DFT results

Calculations on the reaction Ru(dmbd)(CO)2* + H2 → Ru(dmbd)(CO)(H2)* + CO on amorphous MoO3 with 4.1 OH per nm² (a model of molybdenum's native oxide), carrying the product of Ru(dmbd)(CO)3 → Ru(dmbd)(CO)2* + CO (1.46 nm² cell) with r²SCAN+rVV10 (remark: not checked against measurements; one patch of a glass that a learned potential made; the precursor's own reaction is doubtful) yield a ΔE_rxn (separated reactants → separated products) of 1.30 eV.
Calculations on the reaction O-H* + Ru(tmm)(CO)3 → O-Ru(CO)3(tmm·H)* (Ru(tmm)(CO)3 = tricarbonyl(trimethylenemethane)ruthenium) at a full inhibitor layer of aniline (bound by aniline + OH* → C6H6N* + H2O; 3.6 per nm²), less one molecule per cell, on (0001) surface of wurtzite CoO bearing 5.7 bridging OH groups per square nanometre, representing cobalt native oxide (10 Pa gas pressure, 1.40 nm² cell) with transition-state theory on rev-vdW-DF2//r²SCAN+rVV10 (remark: not checked against measurements; a higher saddle may lie on the way; an unconfirmed saddle; its electronic state is in doubt; other bonds change too; the product can fall back, so it assumes a further step that takes 1 s; this method nearly closes the oxide's gap; with estimated vibrations) yield a log10 of the net rate per site in s⁻¹ at 150 °C, ignoring competing reactions of -15.7, a log10 of the net rate per site in s⁻¹ at 250 °C, ignoring competing reactions of -15.4 and a log10 of the net rate per site in s⁻¹ at 350 °C, ignoring competing reactions of -15.1.
With r²SCAN+rVV10, we obtain for the reaction C8H18O3P* + H2 → OctPO3H2 + H* at a full inhibitor layer of octylphosphonic acid (bound by OctPO3H2 + NH2* → PC8H18O3* + NH3; 4.3 per nm²) on amorphous Si3N4 surface with 4.3 NH2 nm⁻² and 4.3 NH nm⁻² (1.16 nm² supercell) (remark: this method missed its lab check on layers' densities and losses; its edge-sharing tetrahedra may be unusually reactive; one patch of a glass that a learned potential made; the slab has a lower form) an ETS relative to the separated reactants of 2.60 eV, a maximum activation energy from any minimum along the reaction path of 2.35 eV, a ΔE_rxn (separated reactants → adsorbed products) of 1.05 eV, a ΔE_rxn (separated reactants → separated products) of 3.25 eV and an energy required to desorb the gaseous product of 2.20 eV.
With rev-vdW-DF2//r²SCAN+rVV10, we obtain for the reaction C11H26NSi* → C8H17* + C3H9NSi* at a full inhibitor layer of (dimethylamino)dimethyl(octyl)silane (bound by SiMe2(nOct)(NMe2) → SiC11H26N* + CH3*; 1.3 per nm²) on bare W(110) (1.48 nm² cell) (remark: r2SCAN+rVV10 missed its lab check on layers' densities and losses; an unconfirmed saddle; the saddle may be that of another motion) an activation energy Ea of 0.59 eV.
Calculations on the reaction O-H* + Ru(acac)2(CO)2 → O-Ru(acac)(CO)2* + Hacac (Ru(acac)2(CO)2 = bis(acetylacetonato)dicarbonylruthenium) at a full inhibitor layer of (dimethylamino)trimethylsilane (bound by SiMe3(NMe2) + H* → SiC3H9* + C2H7N; 2.8 per nm²), less one molecule per cell, on a-SiO2 (4.1 OH/nm²) (10 Pa gas pressure, 1.45 nm² cell) with transition-state theory on rev-vdW-DF2//r²SCAN+rVV10 (remark: not checked against measurements; from a constrained structure, not a true saddle; one patch of a glass that a learned potential made; the slab has a lower form; the top may be a constrained point on the way into the layer; with estimated vibrations) yield a log10 kr (reverse reaction, kr in s⁻¹) at 250 °C of 11.1 and a log10 of the reactive sticking coefficient at 250 °C of -13.1.
With RPBE//r²SCAN+rVV10, we obtain for the reaction Hf(MeCp)2Me2 → C14H19Hf* + H* (by C-H scission, on the surface's metal atoms; Hf(MeCp)2Me2 = dimethylbis(methylcyclopentadienyl)hafnium) on pristine TiN(100) (1.78 nm² supercell) (remark: r2SCAN+rVV10 missed its lab check on barriers) a surface reaction barrier starting from the adsorbed state of 1.89 eV and an ETS relative to the separated reactants of 2.47 eV.
With rev-vdW-DF2//r²SCAN+rVV10, we obtain for the reaction Co(iPr-amd)2 → C16H33CoN4* + H* (by C-H scission; Co(iPr-amd)2 = bis(N,N'-diisopropylacetamidinato)cobalt) on bare Ru(0001) (1.57 nm² cell) (remark: r2SCAN+rVV10 missed its lab check on barriers; the adsorbed molecule has a nearly broken bond) a surface reaction barrier starting from the adsorbed state of 0.45 eV.
With transition-state theory on optB88-vdW//r²SCAN+rVV10 (no better than guessing on published processes), we obtain for the initial uptake of bis(acetylacetonato)dicarbonylruthenium with no inhibitor on clean Ru(0001) compared with amorphous TiO2 with an OH density of 4.1 nm⁻² (gas-phase precursor at a pressure of 10 Pa) (remark: r2SCAN+rVV10 missed its lab check on sticking probabilities; first steps on ideal surfaces, not a film's selectivity; one patch of a glass that a learned potential made; the limits are for a further step that takes 1 s or no time; this approach missed its lab check on selectivity; uptake on Ru(0001) may be too high) a lower limit of log10 of the uptake-rate ratio Ru(0001)/TiO2 at 150 °C of 0.0, a lower limit of log10 of the uptake-rate ratio Ru(0001)/TiO2 at 250 °C of 0.4, a lower limit of log10 of the uptake-rate ratio Ru(0001)/TiO2 at 350 °C of 1.3, a log10(uptake rate on Ru(0001) / uptake rate on TiO2) at 150 °C, upper limit of 8.7, a log10(uptake rate on Ru(0001) / uptake rate on TiO2) at 250 °C, upper limit of 8.8 and a log10(uptake rate on Ru(0001) / uptake rate on TiO2) at 350 °C, upper limit of 8.5.
Calculations on the reaction O-[C6H12BO2]* + MoO2Cl2 → O-MoO2Cl* + [C6H12BO2]Cl at a full inhibitor layer of pinacolborane (bound by HBpin + H* → BC6H12O2* + H2; 2.7 per nm²) on a-Al2O3 (7.2 OH/nm²) (10 Pa gas pressure, 1.11 nm² cell) with transition-state theory on optB88-vdW//r²SCAN+rVV10 (remark: not checked against measurements; an unconfirmed saddle; one patch of a glass that a learned potential made; the slab has a lower form; with estimated vibrations) yield an Arrhenius Ea of the reaction from the adsorbed state at 400 °C of 0.84 eV, a log10(k/s⁻¹) from the adsorbed state at 400 °C of 5.3, a log10 kr (reverse reaction, kr in s⁻¹) at 400 °C of 10.7 and a log10 of the reactive sticking coefficient at 400 °C of -6.5.
With rev-vdW-DF2//r²SCAN+rVV10, we obtain for the reaction C6H9* + H2O → BuCCH + OH* at a full inhibitor layer of 1-hexyne (bound by BuCCH → C6H9* + ½ H2; 6.1 per nm²) on clean copper (111) surface (1.48 nm² supercell) (remark: r2SCAN+rVV10 missed its lab check on layers' densities and losses; includes a rearrangement of the surface) a surface reaction barrier starting from the adsorbed state of 0.79 eV.
Calculations on the reaction Mo(CO)6 → Mo(CO)5* + CO on bare noncrystalline HfO2 (10 Pa gas pressure, 1.19 nm² cell) with transition-state theory on optB88-vdW//r²SCAN+rVV10 (remark: r2SCAN+rVV10 missed its lab check on sticking probabilities; one patch of a glass that a learned potential made) yield a log10 of the net rate per site in s⁻¹ at 150 °C, ignoring competing reactions of 0.3, a log10 of the net rate per site in s⁻¹ at 250 °C, ignoring competing reactions of 0.1, a log10 of the net rate per site in s⁻¹ at 350 °C, ignoring competing reactions of -0.1 and a log10 of the net rate per site in s⁻¹ at 450 °C, ignoring competing reactions of -0.2.
With r²SCAN+rVV10, we obtain for an inhibitor layer of hexanethiol (bound by HexSH → C6H13S* + ½ H2) on bare Mo(110) (1.54 nm² cell, 0.7 molecules per nm²) an average length of the S–Mo bonds anchoring the molecules to the surface of 2.43 angstrom, an average total Bader charge of the largest chemisorbed fragment of a molecule of -0.64 e and a change in the cell's dipole moment from the uninhibited surface (positive if its positive end points outward) of 0.69 e Å.
Calculations on the reaction MoO2Cl2 → MoO2Cl* + Cl* on bare WC(0001), ending in W (0.88 nm² cell, gas at 10 Pa) with transition-state theory on rev-vdW-DF2//r²SCAN+rVV10 (remark: this method missed its lab check on sticking probabilities; a bond of the adsorbed molecule is much longer than in the gas; a lower, reacted state exists; a structure isn't fully relaxed; an upper limit; no saddle was found) yield a log10 of the net rate per site in s⁻¹ at 150 °C, ignoring competing reactions of 4.3, a log10 of the net rate per site in s⁻¹ at 250 °C, ignoring competing reactions of 4.2, a log10 of the net rate per site in s⁻¹ at 350 °C, ignoring competing reactions of 4.2 and a log10 of the net rate per site in s⁻¹ at 450 °C, ignoring competing reactions of 4.1.
With transition-state theory on rev-vdW-DF2//r²SCAN+rVV10, we obtain for the reaction N-H* + RuCp2 → N-Ru(C5H5)* + CpH (RuCp2 = bis(cyclopentadienyl)ruthenium) on amorphous Si2N2O (1.7 NH2/nm², 3.4 OH/nm², 3.4 NH/nm²) (10 Pa gas pressure, 1.18 nm² cell) (remark: this method missed its lab check on sticking probabilities; its edge-sharing tetrahedra may be unusually reactive; one patch of a glass that a learned potential made; the slab has a lower form; with estimated vibrations) a log10(k/s⁻¹) from the adsorbed state at 250 °C of -8.1.
With rev-vdW-DF2//r²SCAN+rVV10, we obtain for the reaction Ru(tmm)(CO)3 → Ru(tmm)(CO)2* + CO* (with further changes of bonds; Ru(tmm)(CO)3 = tricarbonyl(trimethylenemethane)ruthenium) on CoSi2(111) terminating in a Si-Co-Si sandwich layer, without adsorbates (1.10 nm² supercell) (remark: r2SCAN+rVV10 missed its lab check on barriers; a higher saddle may lie on the way; a lower path may exist; a lower, reacted state exists; includes a rearrangement of the surface; the adsorbed molecule has a nearly broken bond) a surface reaction barrier starting from the adsorbed state of 1.03 eV.
Calculations on the reaction O-H* + Zr(NMe2)4 → O-Zr(NMe2)3* + HNMe2 (Zr(NMe2)4 = tetrakis(dimethylamido)zirconium) at a full inhibitor layer of butanethiol (bound by BuSH + OH* → C4H9S* + H2O; 3.0 per nm²), less one molecule per cell, on monoclinic ZrO2(-111), hydroxylated (4.5 bridging OH per nm²) (10 Pa gas pressure, 1.33 nm² cell) with transition-state theory on r²SCAN+rVV10 (remark: not checked against measurements; an unconfirmed saddle; other bonds change too; with estimated vibrations) yield a log10 of the net rate per site in s⁻¹ at 150 °C, ignoring competing reactions of 4.1, a log10 of the net rate per site in s⁻¹ at 250 °C, ignoring competing reactions of 2.4 and a log10 of the net rate per site in s⁻¹ at 350 °C, ignoring competing reactions of 0.7.
Calculations on the reaction N-H* + HfCl4 → N-HfCl3* + HCl on Si(100)-2×1 fully covered by H–Si–Si–NH2 dimers with the same orientation along the row (1.18 nm² supercell) with optB88-vdW//r²SCAN+rVV10 (remark: not checked against measurements; the adsorbed by-product has given its proton to another atom) yield a ΔE_rxn (separated reactants → adsorbed products) of -0.77 eV and an energy required to desorb the gaseous product of 1.14 eV.
With transition-state theory on optB88-vdW//r²SCAN+rVV10 (no better than guessing on published processes), we obtain for the initial uptake of RuO4 with no inhibitor on bare Ru(0001) versus amorphous InGaZnO4 with 6.9 OH per nm² (precursor at 10 Pa) (remark: r2SCAN+rVV10 missed its lab check on sticking probabilities; first steps on ideal surfaces, not a film's selectivity; one patch of a glass that a learned potential made; the limits are for a further step that takes 1 s or no time; the slab has a lower form; this approach missed its lab check on selectivity; uptake on Ru(0001) may be too high) a lower limit of log10 of the uptake-rate ratio Ru(0001)/InGaZnO4 at 150 °C of 8.4, a lower limit of log10 of the uptake-rate ratio Ru(0001)/InGaZnO4 at 250 °C of 7.6, a lower limit of log10 of the uptake-rate ratio Ru(0001)/InGaZnO4 at 350 °C of 7.0, a log10(uptake rate on Ru(0001) / uptake rate on InGaZnO4) at 150 °C, upper limit of 14.7, a log10(uptake rate on Ru(0001) / uptake rate on InGaZnO4) at 250 °C, upper limit of 12.9 and a log10(uptake rate on Ru(0001) / uptake rate on InGaZnO4) at 350 °C, upper limit of 13.1.
Calculations on the reaction AsH3 → AsH2* + H* on Ge(100)-(2×1) with two H per dimer, one on each dimer atom (10 Pa gas pressure, 1.28 nm² cell) with transition-state theory on r²SCAN+rVV10 (remark: this method missed its lab check on sticking probabilities; the product can fall back, so it assumes a further step that takes 1 s; with estimated vibrations) yield a log10 of the net rate per site in s⁻¹ at 150 °C, ignoring competing reactions of -19.6, a log10 of the net rate per site in s⁻¹ at 250 °C, ignoring competing reactions of -15.9, a log10 of the net rate per site in s⁻¹ at 350 °C, ignoring competing reactions of -15.2 and a log10 of the net rate per site in s⁻¹ at 450 °C, ignoring competing reactions of -14.8.